Simulation summary

Formula & Symmetry & System & Functional & Remark & Result \\
\hline
Ru (0001), bare & - & reaction [C6H6N]* + Ru(cymene)(chd) → [C6H6N]Ru(cymene)* + chd (Ru(cymene)(chd) = (1,3-cyclohexadiene)(p-cymene)ruthenium) at a full inhibitor layer of aniline (bound by aniline → C6H6N* + ½ H2; 1.9 per nm²), less one molecule per cell,, 1.57 nm² cell & rev-vdW-DF2//r2SCAN+rVV10 & not checked against measurements; crowded by its periodic images; from a constrained structure, not a true saddle & ΔE‡ (from the adsorbed state) 1.68 eV \\
amorphous SiO2 with 4.1 OH per nm² & - & MoO2Cl2 adsorbed on a full inhibitor layer of methanesulfonic acid (bound by MeSO3H + OH* → CH3SO3* + H2O; 3.4 per nm²), 1.45 nm² cell & rev-vdW-DF2//r2SCAN+rVV10 & not checked against measurements; one patch of a glass that a learned potential made; the slab has a lower form & adsorption energy for molecular (undissociated) adsorption, negative if favorable -0.46 eV \\
Sigma 25 (534)[11$\bar{2}$] symmetric tilt CSL boundary in Ta (BCC) & - & - & r²SCAN & not checked against measurements & work of separation per unit area 4.55 J m-2 \\
zircon-type HfO$_4$Si & - & Hf-site Y (Y$_{Hf}$), in its lowest form at each charge & HSEsol & the supercell may bias an open shell's anisotropy; not checked against measurements & lowest eigenvalue of the elastic dipole tensor in charge state 0 (positive for lattice expansion) 12.0 eV; intermediate eigenvalue of the elastic dipole tensor in charge state 0 (positive for lattice expansion) 14.7 eV; P$_1$ in the 0 charge state (elastic dipole principal values ordered P$_1$ ≥ P$_2$ ≥ P$_3$, positive for dilatation of the crystal) 17.4 eV \\
initially clean Cu(111) after adsorption of 6.1 I atoms per nm² & - & reaction 1/2 I2(g) → I(surface), 0.66 nm² cell & rev-vdW-DF2//r2SCAN+rVV10 & r2SCAN+rVV10 missed its lab check & coverage-averaged reaction energy, 0 → this coverage -1.73 eV; mean ΔE$_{rxn}$ from 4.6 nm⁻² up to this coverage -1.74 eV \\
gaseous AlMe2(NEtMe)⁺ & - & doublet, cation of: (ethylmethylamido)dimethylaluminium & ωB97X-D3(BJ) & - & net Hirshfeld charge on the Al atom 0.64 e; stockholder (Hirshfeld) charge on each methyl ligand -0.10 e; stockholder (Hirshfeld) charge on the ethyl(methyl)amido ligand 0.55 e; Al Hirshfeld spin population 0.03; Hirshfeld spin population ρ$_{spin}$ of each coordinated methyl group 0.02; Hirshfeld spin population on the NEtMe ligand 0.93 \\
β-N$_4$Si$_3$ & - & P-C pair (P$_{Si}$–C$_{Si}$), charge 0, C1 symmetry, atom: the defect's C, with 3 N as neighbours & r²SCAN & - & largest wavenumber from the one-atom partial Hessian (rest of the lattice frozen) 912 cm-1; middle principal Einstein frequency of the atom with the rest of the lattice held fixed 882 cm-1; Einstein wavenumber along the softest principal axis (all other atoms fixed) 393 cm-1 \\
InGaZnO$_4$ (amorphous, low density, 5.53 g/cm³) & - & O atom (neighbours Zn at 1.86 Å (which has 3 O), In at 2.03 Å (4 O), In at 2.19 Å (6 O); 2.82 Å from the defect) at an O vacancy (charge +2; the missing O was bonded to 2 In and 1 Ga; nearest metals In at 2.4 Å, In at 2.5 Å, Ga at 2.9 Å, Ga at 3.0 Å and Zn at 3.1 Å), 1 eV broadening, energy scale calibrated to ZnO's measured peak & r2SCAN with a full core hole & such values missed their lab check; a learned potential made the glass & oxygen K-edge XAS onset (0.25 Mb cross-section threshold) 530.48 eV; E$_{centroid}$ (O K-edge XAS, 528–548 eV) 538.27 eV; oxygen K-edge absorption peak energy (1st of 3 peaks) 530.9 eV; energy of the 2nd of 3 peaks in the O K-edge XANES 534.6 eV; energy of the 3rd of 3 absorption maxima at the oxygen K edge 544.1 eV \\
zinc-blende GeSi & F-43m & Gd on Ge's site & DD-RSH-CAM & not converged with the cell's size; a charge may not be stable; this method missed its lab check on levels & 300 K emission peak width (FWHM) for capture of a CBM electron by the 0 charge state 0.27 eV \\
hydrogenated a-SiCN containing 39 atom % H (Si$_{36}$N$_{22}$C$_{28}$H$_{54}$ supercell) & - & one CO2 molecule, at one cell's lowest site, centred 2.77 Å from the nearest atom of the undisturbed glass, closest contact O to H 2.52 Å & PBE0-D3(BJ) on r2SCAN+rVV10 geometries & not checked against measurements; the glass is a bond-switching model; for the intact gas, which may also react with the glass & incorporation energy E$_{inc}$ (free-gas reference, negative means bound) -0.43 eV \\
amorphous indium gallium oxide with an atomic In:Ga ratio of 1:2 & - & O atom (bonded to 2 In and 1 Ga; 2.69 Å from the defect) at an O vacancy holding one H (charge +1; as H on metal; the missing O was bonded to 2 In and 1 Ga; nearest metals Ga at 1.9 Å, In at 2.2 Å, In at 2.4 Å, Ga at 3.0 Å and Ga at 3.4 Å) & r²SCAN & such values missed their lab check; a learned potential made the glass & ¹⁷O C_Q 6.38 MHz; EFG tensor asymmetry 0.33 \\
amorphous In-Ga-Zn oxide (In:Ga:Zn = 1:1:2) & - & O atom (of a hydroxyl; neighbours Zn at 1.98 Å (which has 4 O), In at 2.19 Å (5 O), In at 2.53 Å (6 O); H at 0.970 Å; 0.97 Å from the defect) at interstitial H (charge +1; as a hydroxyl; nearest metals Zn at 2.3 Å, In at 2.6 Å, In at 2.8 Å, Ga at 2.8 Å and Zn at 3.3 Å) & r²SCAN & such values missed their lab check; a learned potential made the glass & ¹⁷O C_Q -6.31 MHz; EFG tensor asymmetry 0.31 \\
Sn–N bond cleavage in Sn(OH)$_3$-NHSn(OH)$_3$ (a cluster model of an oxidized tin nitride surface) by H$_3$PO$_4$ in aqueous solution & - & 3 further explicit waters, etchant at 1 mol/L, a path on which the metal first binds the new group & PBE0-D3(BJ)/SMD//B3LYP-D4 & this method missed its lab check; the change with temperature is unreliable; rough, as its top isn't a saddle; the metal has fewer neighbors than in many solids, so may react far more easily than its film; the metal may hold too few waters; ωB97M-V's barriers on metals are below measured ones; forms with a further bridge, which can be much lower, were left out & log₁₀(k$_{TST}$/s⁻¹) per bond (80 °C, [etchant] = 1 M) 3.8; log₁₀(k$_{TST}$/s⁻¹) per bond (160 °C, [etchant] = 1 M) 5.6 \\
gas-phase reaction La(NiPr2)3 → LaH(NiPr2)2 + iPrN=CMe2 & - & - & ωB97M-V//PBE0-D3(BJ) & not checked against measurements; the saddle lies below the separated products & single-step enthalpy barrier at 298 K 86.7 kJ/mol; Gibbs free energy of activation at 298 K and 1 bar (one step) 91 kJ/mol; Gibbs free energy of activation at 500 K and 1 bar (one step) 91 kJ/mol; Gibbs free energy of activation at 700 K and 1 bar (one step) 91 kJ/mol \\
wurtzite AlN with Gd on 41.7% of the cation sites & - & stress-free, one quasi-random Al28Gd20N48 cell, single domain & HSE & not checked against measurements & e33 2.01 C/m²; e31 -0.61 C/m²; e15 -0.39 C/m²; piezoelectric stress constant e$_{31}$,f of a clamped thin film -1.78 C/m² \\
Al$_3$Ta & No. 139 & D022 structure, in tension along [001], other stresses relaxed & r²SCAN & not checked against measurements; approximate; only a few wavevectors were tested & Cauchy stress at the first lattice instability (soft-phonon type) 29.4 GPa; nominal tensile strain at the onset of instability 15.4 % \\
amorphous Ga-Zn oxide (Ga:Zn = 1:1) & - & O atom (bonded to 2 Ga and 1 Zn; 3.45 Å from the defect) at an O vacancy holding two H (charge 0; as two H on metals; the missing O was bonded to 2 Ga and 1 Zn; nearest metals Ga at 1.8 Å, Zn at 1.9 Å, Ga at 2.2 Å, Zn at 3.2 Å and Ga at 3.2 Å) & r²SCAN & such values missed their lab check; a learned potential made the glass & ¹⁷O C_Q 6.03 MHz; EFG tensor asymmetry 0.37 \\
splitting of chemisorbed SiBrCl into adsorbed SiBr and a chlorine adatom on Si-terminated NbSi$_2$(10$\bar{1}$2) & - & - & harmonic transition-state theory on r2SCAN+rVV10//rev-vdW-DF2 & the same calculation in rev-vdW-DF2 missed its lab check on barriers & log10 of the forward rate constant in s⁻¹ at 200 °C 9.2; log10 of the forward rate constant in s⁻¹ at 300 °C 9.8; log10 of the forward rate constant in s⁻¹ at 400 °C 10.2; log10 of the reverse rate coefficient in s⁻¹ per surface site at 300 °C, for unit coverages of the reacting species 1.6 \\
polar orthorhombic (Pca21) ZrO2 with Ce on 6.25% of the cation sites & - & (001) film at 0% biaxial strain, one quasi-random Zr30Ce2O64 cell, single domain, axis 1 the long one and 3 along the polarization as counted from fluorite & r2SCAN+rVV10 & not checked against measurements & d$_{33}$,f along the film normal -4.84 pm/V \\
4H-CSi & No. 186 & Si-site W (W$_{Si}$), on the quasi-cubic site of Si, net spin 0 μB at charge +2 and 1 μB at charge +1 & DD-r2SCAN & such barriers missed their lab check, and real ones can be far lower & classical activation energy for hole capture at charge +1, from the CC diagram 0.46 eV; E$_b$ (Marcus), hole capture, q = +1 0.46 eV \\
free-standing (111) slab of polar orthorhombic (Pca21) ZrO$_2$ with 5 cation layers & - & polar axis c, with 6 H2O taken up on each face per 46 Å² cell & r2SCAN+rVV10 & not checked against measurements; includes the effect of the field from its faces' net charge & surface excess energy per unit area relative to the parent crystal and gaseous H$_2$O at 0 K, averaged over both sides -0.699 J m-2; energy with respect to the bulk monoclinic (P21/c) phase and isolated H$_2$O at 0 K -164.8 meV per cation \\
Si–F bond cleavage in Si(OH)F$_2$-F by H2O in aqueous solution & - & 3 further explicit waters, in pure water, associative path & ωB97M-V/SMD//B3LYP-D4 & this method missed its lab check & in vacuo electronic energy contribution to the free energy of activation at 25 °C 38.1 kJ/mol; continuum solvation contribution to ΔG‡ at 25 °C -50.5 kJ/mol; zero-point component ΔE$_{ZPE}$ of the Gibbs activation energy at 25 °C 1.4 kJ/mol; thermal contribution to the activation enthalpy (excluding zero-point energy) at 25 °C -1.4 kJ/mol; ΔG‡ − ΔH‡ at 25 °C (entropic term, −TΔS‡) 44.7 kJ/mol \\
amorphous Al$_2$O$_3$ with 7.2×10¹⁴ OH/cm² & - & dicarbonyl(methylcyclopentadienyl)(nitrosyl)molybdenum adsorbed on a full inhibitor layer of (dimethylamino)trimethylsilane (bound by SiMe3(NMe2) + H* → SiC3H9* + C2H7N; 2.7 per nm²), less one molecule per cell,, 1.11 nm² cell, gas at 10 Pa & transition-state theory on optB88-vdW//r2SCAN+rVV10 & not checked against measurements; one patch of a glass that a learned potential made; the slab has a lower form; with estimated vibrations & log10 θ$_{eq}$ of the intact molecule at 250 °C, neglecting reactions -6.0 \\
a-In–Ga–Zn–O with cation ratio In:Ga:Zn = 4:2:3 & - & O atom (neighbours Ga at 1.81 Å (which has 4 O), Zn at 2.03 Å (4 O), In at 2.04 Å (6 O); 2.33 Å from the defect) at interstitial H (charge -1; as H on metal; nearest metals Zn at 1.6 Å, Zn at 2.0 Å, Ga at 2.5 Å, In at 3.2 Å and In at 3.2 Å) & LAK ΔSCF on r2SCAN geometries & not checked against measurements; a learned potential made the glass; usually not the lowest form at this charge; without the cell's charged background, about 0.2 eV higher per unit of positive charge & XPS chemical shift ΔE$_b$ of the O 1s level relative to its mean in the defect-free film -0.32 eV \\
amorphous TiO$_2$ with 4.1×10¹⁴ OH/cm² & - & tetrakis(dimethylamido)hafnium adsorbed on a full inhibitor layer of 3-hexyne (bound by hexyne + H* → C6H11*; 2.7 per nm²), less one molecule per cell,, 1.46 nm² cell & r2SCAN+rVV10 & not checked against measurements; it binds more strongly between the inhibitors; one patch of a glass that a learned potential made & adsorption energy for molecular (undissociated) adsorption, negative if favorable -0.89 eV \\
bare (0001)-oriented cobalt surface & - & C atom (bonded to H and 2 C, and to 2 Co of the surface) of intact adsorbed acetylacetone (enol), coverage 1.19 per nm² & PBEsol ΔSCF on r2SCAN+rVV10 geometries & not checked against measurements & core-level C 1s binding-energy shift (relative to C bonded to H and 2 C in gaseous Hacac, after adding the adsorbate-free surface's work function) -0.52 eV \\
amorphous indium zinc oxide with an atomic In:Zn ratio of 1:1 & - & Zn atom (with a share of the trapped electrons; neighbours O at 2.01, 2.03 and 2.04 Å; nearest metal Zn at 2.71 Å; 4.76 Å from the defect) at interstitial H (charge -1; as a hydroxyl; nearest metals In at 2.6 Å, In at 2.7 Å, In at 2.7 Å, Zn at 2.9 Å and Zn at 3.1 Å) & LAK ΔSCF on r2SCAN geometries & not checked against measurements; a learned potential made the glass; metals trap two of the electrons, and in HSE06 such forms are almost never as stable as charge +1; includes a lasting rearrangement of the glass; without the cell's charged background, about 0.2 eV higher per unit of positive charge & XPS chemical shift ΔE$_b$ of the Zn 2p level relative to its mean in the defect-free film 0.17 eV \\
AlN (wurtzite), Sr content 8.33% and Sn content 8.33% of cation sites & - & stress-free, one quasi-random Al40Sr4Sn4N48 cell, single domain & HSE & not checked against measurements & stiffness tensor element c$_{11}$ 325 GPa; stiffness tensor element c$_{12}$ 127 GPa; stiffness tensor element c$_{13}$ 107 GPa; stiffness tensor element c$_{33}$ 314 GPa; stiffness tensor element c$_{44}$ 96 GPa \\
dissociation of adsorbed Mo(NH$_2$)(CO)$_3$ into adsorbed Mo(NH)(CO)$_3$ and H on Mo/N-terminated β-Mo$_2$N(001) & - & - & harmonic transition-state theory on r2SCAN+rVV10//rev-vdW-DF2 & the same calculation in rev-vdW-DF2 missed its lab check on barriers & log10 of the forward rate constant in s⁻¹ at 200 °C 2.6; log10 of the forward rate constant in s⁻¹ at 300 °C 4.5; log10 of the forward rate constant in s⁻¹ at 400 °C 5.8; log10 of the reverse rate coefficient in s⁻¹ per surface site at 300 °C, for unit coverages of the reacting species 1.8 \\
amorphous In-Ga-Zn oxide (In:Ga:Zn = 1:3:6) & - & Zn atom (bonded to 4 O; 3.08 Å from the defect) at an O vacancy (charge 0; the missing O was bonded to 1 Ga and 3 Zn; nearest metals Zn at 2.1 Å, Zn at 2.1 Å, Zn at 2.5 Å, Ga at 2.6 Å and Ga at 3.1 Å) & r²SCAN & such values missed their lab check; a learned potential made the glass & ⁶⁷Zn C_Q 24.0 MHz; EFG tensor asymmetry 0.55 \\
TiN(111) with a mixed O/OH termination (O:OH = 2:1) filling all sites of the next N layer & - & intact adsorbed BF3, coverage 1.08 per nm² & r2SCAN on r2SCAN+rVV10 geometries & an idealized termination & adsorbate-modified work function 5.03 eV \\
O$_3$W & No. 14 & W-site Ta (Ta$_{W}$) & r²SCAN & this charge state isn't settled & QTAIM charge of the Ta atom with the defect in the +2 charge state 3.01 e; QTAIM charge of the Ta atom with the defect in the -1 charge state 3.05 e \\